Calculated properties

Q: What does DFT-r2SCAN give for Y6Pt7Ag(10-10) (R-3, #148)?
A: The electron work function is 3.20 eV.

Task: estimate the DFT-r2SCAN result for InNbO3 (R-3, #148).
Answer: r2SCAN high-frequency relative permittivity 6.42

Task: estimate the HSE06+D3 result for (NH4)2ThW6(S2)6S2Cl14 (R-3, #148).
Answer: formation enthalpy -0.84 eV per atom

Task: estimate the DFT-r2SCAN result for the (0001) surface of Hf2BBi2 (P-3m1).
Answer: surface formation energy 0.06 J/m2

Task: estimate the the study of a defect (r2SCAN, against HSE06's band edges) result for interstitial Cl (Cl_i) in magnesium hafnate (MgHfO3) (Pna21, #33).
Answer: ΔHf of the defect at EF = E_VBM + Eg/2 in its most favorable growth limit 4.65 eV and Cl_i formation energy (EF at midgap, elemental Cl reference) 3.45 eV

Task: estimate the DFT-r2SCAN result for Y3Cu4Si4 (Immm).
Answer: formation enthalpy -0.68 eV per atom

Task: estimate the DFT-r2SCAN result for MgMnW3N5 (Cm).
Answer: max. atomic moment 3.39 μB, saturation magnetisation μ_0M_s 0.00 T, magnitude of the spin polarization at the Fermi level 0.00 % and lowest energy among non-FM spin configurations, referenced to FM -179 meV per magnetic atom

Task: estimate the r2SCAN+U result for K2Li3MnO4 (I41/acd, #142).
Answer: ρ_calc 2.69 g/cm³ and E_compound − E_competing phases 23 meV atom⁻¹

Task: estimate the DFT-PBEsol result for CeNb2C3 (P-3m1, #164).
Answer: bulk modulus B0 243 GPa

Q: What does DFT-r2SCAN give for MnPd6Pb (R-3m, #166)?
A: The net magnetization is 0.61 μB/atom.

Task: estimate the r2SCAN+rVV10 result for TlAlCl6 (P21212).
Answer: mean atomic volume 29.0 Å^3/atom

Q: What does r2SCAN+rVV10 give for Cs2BaO2 (R-3m)?
A: The computed band-gap energy is 1.66 eV.